First-principles data

* KZrO3 (space group No. 12): r2SCAN average electron effective mass 1.08 m0
* HfTiS4 (space group No. 164), 1 + 1 superlattice: r²SCAN+D3(BJ) average electron effective mass 0.84 m0
* Mg4S2SeTe (space group No. 115): PBEsol average electron effective mass 0.24 m0
* SrCaMgH6 (space group P3m1), 1 + 1 superlattice: rSCAN average electron effective mass 0.48 m0
* Rb2ZrI3Br3 (space group No. 160), 1 + 1 superlattice: PBEsol (remark: doubtful) average electron effective mass 1.16 m0
* magnesium germanium diarsenide (MgGeAs2) (space group No. 122): GLLB-SC average electron effective mass 0.11 m0
* Na2Cu2BrClI2 (space group No. 156), 1 + 1 superlattice: HSE06 average electron effective mass 0.28 m0
* Ba2Mg2BiSbH2 (space group No. 11), 2 + 2 superlattice: SOGGA (remark: doubtful) average electron effective mass 0.31 m0